crystal, system, method, remark, "log10 of the net rate per site in s⁻¹, ignoring competing reactions (250 °C)", "log10 of the net rate per site in s⁻¹, ignoring competing reactions (400 °C)", "log10 of the net rate per site in s⁻¹, ignoring competing reactions (550 °C)"
OH-terminated amorphous SiO2 (4.1 OH nm⁻²), "reaction O-H* + MoO2Cl2 → O-MoO2Cl* + HCl at a full inhibitor layer of bis(dimethylamino)dimethylsilane (bound by SiMe2(NMe2)2 + H* → SiC4H12N* + C2H7N; 2.1 per nm²), less one molecule per cell,, 1.45 nm² slab cell, gas phase at 10 Pa", transition-state theory on r²SCAN+rVV10, not checked against measurements; a higher saddle may lie on the way; an unconfirmed saddle; one patch of a glass that a learned potential made; the reference layer relaxed to a lower form; the slab has a lower form; with estimated vibrations, -1.1, -1.0, -0.9